PBEsol run on rhombohedral HgMg4STe4 in R3m, with the lattice vectors of Cd4HgSTe4 finished: softest optical mode frequency at q = 0 (negative if unstable) = 20.02 1/cm
PBEsol run on CdSc2O in R3m finished: softest optical mode frequency at q = 0 (negative if unstable) = 84.57 1/cm, ρab (phonon-limited, 300 K) = 37.40 uOhm cm, phonon-limited resistivity along the c axis at 300 K = 176.6 uOhm cm, electron-phonon coupling parameter = 0.440, electronic mean free path ℓ at 300 K = 3.856 nm
r2SCAN run on rhombohedral RhNaSe2 in R-3m finished: softest optical mode frequency at q = 0 (negative if unstable) = 119.8 1/cm
PBEsol run on tetragonal AuLaSb2 in P4/nmm finished: softest optical mode frequency at q = 0 (negative if unstable) = 38.39 1/cm